Compound; Case; Functional; Remark; Result
P(CH3)2 on the Al/Cu-terminated (101) facet of the θ phase of CuAl2; -; rev-vdW-DF2; this method missed its lab check; E_form (ref. CH4(g), PH3(g), H2(g)) -0.20 eV
interstitial F in amorphous In-Ga-Zn oxide (In:Ga:Zn = 2:2:1); mean over 3 sites with 2 In around the defect's anion, Fermi level at the conduction band minimum, against ½F2; DFT-HSE06; "a learned potential made the glass; not checked against measurements"; energy of formation for charge state -1 -3.16 eV
Hf(CH3)Cp2 adsorbed on Si-terminated HfSi(210) (axes b < c < a); -; RPBE//rev-vdW-DF2; the same calculation in rev-vdW-DF2 missed its lab check; formation energy referenced to solid Hf and gas-phase CH4 and H2 12.40 eV
CH3CCHC(CH3)O adsorbed on the Al-terminated NiAl(100) surface; -; rev-vdW-DF2; this method missed its lab check; E_form (ref. CH4(g), H2O(g), H2(g)) 2.57 eV
near-interfacial La atom occupying one Si site in a stack of SiO2 on the polar planes of 4H-SiC; 0.9 Å into the 4H-SiC from interface 2, the C face, (000-1), of 4H-SiC against SiO2, at a site bonded to 4 C, Fermi level at the VBM of 4H-SiC, against double hcp La and Si; HISS; "one site in one model; includes a wider rearrangement of the stack; a hybrid's energy for a metal is a doubtful reference; not checked against measurements"; "formation energy for a defect charge of +1 4.02 eV; formation energy for a defect charge of 0 4.93 eV; formation energy for a defect charge of -1 7.10 eV"
SiHF2 on the mixed silicon/titanium-terminated Ti5Si3 (0001) surface; -; rev-vdW-DF2; "this method missed its lab check; the program warned about an electronic state"; E_form (ref. HF(g), SiH4(g), H2(g)) -4.34 eV
H_i in the interfacial region of Si3N4 on Si(111); 0.8 Å into the amorphous Si3N4 from interface 2, bonded to 1 N at charge +1, bonded to 1 Si at charge -1, Fermi level at the VBM of Si, against H2 molecules; DFT-HSE06; "one site in one model; the H stays a proton, with its electrons on the stack's own atoms; not checked against measurements"; formation energy for a defect charge of 0 0.45 eV
SiF adsorbed on the Si-terminated NbSi2(10-12) surface precovered with 13.7 Si atoms/nm²; 1.53 nm² cell; rev-vdW-DF2; "this method missed its lab check on clean surfaces; the surface itself rearranges; the layer has a lower arrangement that the search missed"; "E_form (ref. HF(g), SiH4(g), H2(g)) -1.37 eV; shift in adsorption energy vs. the clean surface (positive if weaker) 0.53 eV"